Computed values

According to r²SCAN+DMFT at 600 K with a fixed double counting, orthorhombic Mg2MnCu3Sb2As (Imm2, No. 44) (double counting: fixed, bands: r2scan, kelvin: 600) has a resistivity's change with a tenth of the assumed scattering rate of 33 % and a paramagnet's electronic thermal conductivity at 600 K by DMFT of 4.9 W/(m K).

At the derived from AMSET without the carriers' screening of phonons (r²SCAN's bands fitted to HSE06's, with spin-orbit coupling), and from the phonons' Boltzmann equation (r²SCAN) level, marcasite-type RuSb2 (Pnnm) shows a peak figure of merit with electrons at 900 K for the lattice scaled from 300 K of 0.32.

According to r²SCAN, RaSiO3 (P-1) has a density of 5.80 g/cm³, an energy above competing phases of 31 meV/atom and a cohesive energy of 6.07 eV/atom.

At the r²SCAN+rVV10, from the optical spectrum level, Ba2SnSbO6 (P4/mmm) shows a plasma energy of the free electrons of 2.99 eV.